{"compound": "KNaPbN2 (potassium sodium lead nitride)", "space_group": "P-4m2, tetragonal", "method": "DFT-PBEsol", "remark": "doubtful: it includes the strain energy of another functional's geometry", "energy of formation [eV per atom]": 0.50}